DFT results

Compound, Symmetry, System, Theory, Remark, Result
"(100)-oriented silicon (2x1 reconstruction, each dimer atom passivated by one hydrogen atom)", -, "ordered monolayer of the alkene C20H40 (Si-H* + R-CH=CH2 → Si-CH2CH2R*, R = octadecyl), packing density 3.38 molecules/nm², 2 per supercell", r2SCAN+rVV10 on rev-vdW-DF2 geometries, not checked against measurements, "per-molecule reaction energy ΔE_r (from the uncoated surface and gaseous reactant, ΔE_r < 0 favorable) -3.00 eV"
RuO4 on Ru(0001) with 5.9 preadsorbed O atoms per nm², -, supercell area of 1.02 nm², rev-vdW-DF2, this method missed its lab check on clean surfaces; a bond is so stretched that an adsorbate may be little more than its pieces; an adsorbed state may be short-lived; a ligand has nearly left the adsorbed molecule; it may split as it lands, adsorption energy relative to that on the clean surface (positive = destabilized) 1.24 eV
ion-pair production in the gas phase (e + In(SiH3)2 → In(SiH3)⁺ + SiH3⁻ + e), -, -, ωB97M-V//ωB97X-D3(BJ), not checked against measurements, thermodynamic threshold energy at 0 K 7.03 eV
AlN(0001) with three NH2 and one NH3 per four surface Al atoms, -, "reaction N-H* + Mo(MeCp)(CO)2(NO) → N-Mo(CO)2(NO)* + MeCpH (Mo(MeCp)(CO)2(NO) = dicarbonyl(methylcyclopentadienyl)(nitrosyl)molybdenum), surface cell area 1.00 nm²", r2SCAN+rVV10, this method missed its lab check on barriers; a higher saddle may lie on the way; the polar slab has an unscreened field, "surface reaction barrier starting from the adsorbed state 2.96 eV; transition-state level, with the zero of energy at the separated reactants 2.26 eV"
"Si0.5Ge0.5(100)-(2×1), with one H on each dimer atom", -, "etch step (*Ge)2(*SiH)GeH + H2O(g) → (*Ge)2GeH(OH) + *SiH2 (H2O breaking the Ge-Si dimer bond), 1.22 nm² cell", rev-vdW-DF2//r2SCAN+rVV10, not checked against measurements; one random arrangement of the alloy, ΔE_ads before reaction (negative if bound) -0.21 eV; reaction energy from the separated reactants to the product -0.06 eV
dissociative ionization of gas-phase PtI3 by electron impact to give PtI2⁺ + I + 2e⁻, -, -, PBE0-D3(BJ)//ωB97X-D3(BJ), "not checked against measurements; includes a large, rough spin-orbit shift", thermodynamic threshold energy at 0 K 10.67 eV
amorphous In-Zn-O with In:Zn = 1:3, -, "O atom (neighbours Zn at 1.93 Å (which has 4 O), Zn at 1.94 Å (4 O), Zn at 1.97 Å (4 O), Zn at 1.97 Å (4 O); 2.82 Å from the defect) at an O vacancy (charge 0; the missing O was bonded to 1 In and 3 Zn; nearest metals Zn at 1.7 Å, In at 1.9 Å, Zn at 2.1 Å, Zn at 2.4 Å and Zn at 3.2 Å)", LAK on r2SCAN geometries, "such values missed their lab check; a learned potential made the glass; it may ionize in a larger cell; the sign means little, as η is near 1", ¹⁷O quadrupole coupling constant (C_Q) -2.48 MHz; asymmetry parameter of the nuclear quadrupole interaction 0.88
in-plane V_S–V_S divacancy in free-standing monolayer 1T-HfS2, -, -, rev-vdW-DF2, "a shallow level, mostly set by the cell's size; depends on the cell's size; such values missed their lab check", (+2/+1) charge transition level above the VBM 0.63 eV; (+2/+1) charge transition level below the CBM 0.59 eV; defect level ε(+2/+1) with respect to the vacuum level -5.88 eV; (+1/0) charge transition level above the VBM 0.98 eV; donor ionization energy (+1/0) 0.24 eV; defect level ε(+1/0) with respect to the vacuum level -5.53 eV
gas-phase reaction MoH2Cp2 + cyclo[OSiH2OSiH2] → MoH(OSiH2OSiH3)Cp2, -, second reactant: a molecular model of a siloxane ring of two Si; surface modeled: silica, ωB97X-D3(BJ), -, "ΔS_r(T = 298 K, P = 1 bar) -140.4 J/(mol K); ΔZPE of reaction 4.5 kJ/mol"
InGaZnO4 (amorphous), -, "Zn atom (neighbours O at 1.93, 1.96 and 1.98 Å; H at 1.80 Å; nearest metal Zn at 2.71 Å; 1.8 Å from the defect) at an O vacancy holding one H (charge +1; as H on metal; the missing O was bonded to 1 In, 1 Ga and 2 Zn; nearest metals Zn at 2.1 Å, Ga at 2.1 Å, In at 2.1 Å, Zn at 2.3 Å and Zn at 3.3 Å)", LAK ΔSCF on r2SCAN geometries, "not checked against measurements; a learned potential made the glass; without the cell's charged background, about 0.2 eV higher per unit of positive charge", Zn 2p core-level shift (CLS) from the mean Zn binding energy in the pristine film 0.07 eV
a-SiC:H with 42 at.% H (modeled as Si40C44H60), -, "reaction Si-H + HF → Si-F + H2 of one molecule with one Si-H bond, scissile bond 1.49 Å, one site picked for a low-lying TS, Si reaction center bound to H (1.49 Å), C (1.86 Å), C (1.90 Å) and C (1.92 Å), departing H bound to 1 Si", r2SCAN+rVV10, this method missed its lab check on reaction energies; the glass is a bond-switching model, "ΔE_r (free gas + empty glass → reacted glass + free gaseous byproduct, < 0 if favorable) -1.46 eV"
Li2LaTa2O7, I4/mmm, structure optimized with r2SCAN, LAK + Boltzmann transport with a constant mean free path, not checked against measurements, "transverse orbital magnetoresistance ratio averaged over three axes for field times mean free path of 100 T nm 0.57 %; transverse orbital magnetoresistance ratio averaged over three axes for field times mean free path of 1000 T nm 27 %; orbital Δρ/ρ (B ∥ I, three-axis average, Bℓ = 100 T nm) 0.63 %; orbital Δρ/ρ (B ∥ I, three-axis average, Bℓ = 1000 T nm) 23 %"
clean (110) facet of Mo, -, "MoO2Br2 adsorbed on a full inhibitor layer of acetic acid (bound by AcOH → C2H3O* + O* + ½ H2; 3.9 per nm²), less one molecule per cell,, surface cell area 1.54 nm²", transition-state theory on rev-vdW-DF2//r2SCAN+rVV10, not checked against measurements; with estimated vibrations, Arrhenius desorption activation energy of the intact molecule at 400 °C 2.52 eV; common logarithm of k_des in s⁻¹ for the molecularly adsorbed species leaving intact at 250 °C -6.1; common logarithm of k_des in s⁻¹ for the molecularly adsorbed species leaving intact at 400 °C -0.7; common logarithm of k_des in s⁻¹ for the molecularly adsorbed species leaving intact at 550 °C 2.7
amorphous-phase AlF3, -, "reaction Al(hfac)3* → Al vacancy + Al(hfac)3(g) at a top Al atom (originally bonded to 5 F), 1.39 nm² supercell", HSE06-D3(BJ)//r2SCAN+rVV10, not checked against measurements; a state may be metastable; crowded by its periodic images; one site of one small amorphous model, ΔE_des of the etch product 2.24 eV
"free-standing ZrO2 slab (parent phase: polar orthorhombic Pca21, orientation: (010), cation layers: 6)", -, "P ∥ c, 2 HF(ads) per face, 27 Å² cell", PBEsol on r2SCAN+rVV10 geometries, not checked against measurements; sensitive to the arrangement of H, unsigned vacuum potential jump ΔV_vac between opposite faces 0.14 eV
the gas-phase ligand exchange MoOCl4 + Si2H6 → MoH(O)Cl3 + SiH3SiH2Cl, -, -, PW6B95-D3(BJ)//ωB97X-D3(BJ), "not checked against measurements; part of the path wasn't followed, so the barrier may be higher", singlet TS enthalpy relative to isolated reactants (T = 298 K) 62.1 kJ/mol
a-ZrO2-coated a-Al2O3, -, O atom (bonded to 1 Al at 1.82 Å and 2 Zr at 2.05 to 2.18 Å; 1.7 Å from the defect's centre; 1.3 Å into the amorphous ZrO2 from the interface) at an O vacancy (charge +1; spin moment 1 μB; 1.7 Å into the amorphous ZrO2 from the interface) in a stack, HSE06 ΔSCF, atoms' shifts narrowly missed their lab check; one small model of the interface; the mean of any spin-split line; includes a wider rearrangement of the stack; the carrier is trapped on other atoms nearby, O 1s XPS peak shift toward higher binding energy from the average position inside the amorphous ZrO2 before the defect is introduced 0.33 eV
hexagonal GaN, -, "Ga_N center, charge -1, spin 1/2, about Cs symmetry, nucleus: Ga with 4 Ga at 2.20 to 2.26 Å, part of the defect and with the most spin", PBEsol on HSE06 geometries, -, C_Q(⁶⁹Ga) 70.8 MHz; net spin within the atom's Voronoi cell 0.310 electrons
an isolated pair of neutral K and Te atoms, -, "lowest electronic state found, spin-unrestricted", scalar-relativistic MP2, unlike r2SCAN's, number of unpaired electrons (n_α − n_β) at r = 0.25 Å 3; number of unpaired electrons (n_α − n_β) at r = 0.4 Å 3
gas-phase dissociative electron attachment e⁻ + AsCl2(NEtMe) → AsCl2 + NEtMe⁻, -, -, ωB97M-V//ωB97X-D3(BJ), not checked against measurements, thermodynamic threshold energy at 0 K 1.96 eV
SiBr2N(CH3)2(a) → SiBrN(CH3)2(a) + Br(a) on the Si-terminated (10-12) face of NbSi2, -, -, rev-vdW-DF2, -, "d_TS(Si-Br), breaking bond 2.84 Å; rigid-slab imaginary frequency at the first-order saddle point, given as a positive number 48 cm-1; transition-state net Bader charge of the adsorbate -0.81 e; zero-point energy contribution to the forward activation barrier -0.03 eV"
InP (F-43m) at 6.25% Te occupancy of the P site (1.2×10²¹ Te atoms per cm³), -, "periodic dopant array, charge state q = 0, cell fixed to the undoped r2SCAN+rVV10 lattice, no SOC", DFT (r2SCAN), not checked against measurements, "energy shift of the top of the valence band on doping, with the cores of the host atoms lined up -0.074 eV; unfolded weight at the valence band edge E_v 99 %; Te character at the top of the valence band 6.0 %; conduction-band shift ΔE_c relative to the undoped crystal, aligned at the host cores -0.047 eV; Bloch character retained by the conduction band edge 94 %; Te contribution to the conduction band minimum 1.3 %"
ferroelectric orthorhombic HfO2, -, "(C_O–Mg_Hf) defect complex, lowest formation energy configuration for each q", hybrid DFT (HSE06), not checked against measurements, "lowest principal value of the elastic dipole tensor for q = +2, E_F = E_VBM (positive = expansive) -0.9 eV; elastic dipole P_mid (intermediate eigenvalue, positive for outward expansion of the crystal), charge +2, E_F = VBM 6.9 eV; largest eigenvalue of the defect force-dipole tensor at charge +2, with the Fermi level at the valence band edge (positive when the defect expands the lattice) 12.3 eV"
F atom loss from gaseous CH3CF3 to form CH3CF2, -, "parent molecule: 1,1,1-trifluoroethane", PBE0-D3(BJ)//ωB97X-D3(BJ), not checked against measurements, ΔE_diss(0 K) 5.27 eV
substitutional Sr on the Al site at the 180° domain wall lying in the (11-20) plane of wurtzite AlN, -, "(11-20) armchair IDB, defect in the -1 charge state, 107 Å² of wall per defect, wall constrained to stay flat while moving", HSE06 on r2SCAN+rVV10 geometries, "not checked against measurements; uncorrected for its images' field, which can attract the wall", "barrier to the wall stepping through the defect in the more favorable direction 1.923 eV; energy barrier for the domain wall to step through the defect in the harder direction 1.923 eV; highest overall energy barrier for domain-wall motion past the defect in the easier direction 2.339 eV; ΔE_barrier for the DW to pass the defect, overall, harder direction 2.339 eV"
oxygen vacancy near the a-SiO2/a-InGaZnO4 interface (model 2), -, "0.5 Å into the amorphous InGaZnO4 from interface 1, total charge +2, reaction: H in the O vacancy + H on a nearby anion → the vacancy + H2", DFT (r2SCAN), one path at one site in one model; not checked against measurements, backward barrier 0.80 eV
alpha-quartz SiO2, -, "Ir_Si center, spin-polarized, total moment 2 μB at charge state -1 and 1 μB at charge state -2", DD-r2SCAN, "such barriers missed their lab check, and real ones can be far lower", "non-radiative electron-capture barrier by Marcus theory, starting from charge state -1 0.27 eV"
Si3N4, P63/m, "β-Si3N4-type lattice, compressed along [0001], other strains unconstrained", DFT (r2SCAN), "past the peak, where the crystal may have given way; past the first instability in r2SCAN", stored elastic energy at 26% strain in compression 2030.1 meV atom⁻¹
the gas-phase ligand exchange Nb(CH3O)5 + SiH2Cl2 → Nb(CH3O)4Cl + SiH2ClOCH3, -, -, ωB97M-V//ωB97X-D3(BJ), not checked against measurements; a lower saddle may exist, singlet TS enthalpy at 298 K with respect to the isolated reactants (step 2 of 2) -39.4 kJ/mol
NiAl, Pm-3m, "(6 -1 1) face, unreconstructed, vicinal to Al-ended (100), third lowest-energy edge termination in PBEsol at midway chemical potentials, whose least coordinated atom is Al with 4 neighbours, with 1 more Al atom per period than the crystal and its terraces would have", RPBE on rescaled PBEsol geometries, not checked against measurements, E_vac − E_F 4.09 eV
bare RuAl(110), -, "surface Ru atom (bonded to 6 Al and 4 Ru, and to 2 C of the adsorbate; 0.2 Å above the adsorbate-free surface's top heavy atom) beside intact adsorbed hexafluoroacetylacetone (enol), coverage 1.00 per nm²", RPBE ΔSCF on r2SCAN+rVV10 geometries, "its lab check passed, but had no case like this; its calibration, in a metal, may not carry over", Fermi-referenced Ru 3d5/2 XPS binding energy calibrated to a single measured peak 279.02 eV
gas-phase dissociative ionization e⁻ + AlH(NMe2) → Al(NMe2)⁺ + H + 2 e⁻, -, -, ωB97M-V//ωB97X-D3(BJ), not checked against measurements, thermodynamic threshold energy at 0 K 9.32 eV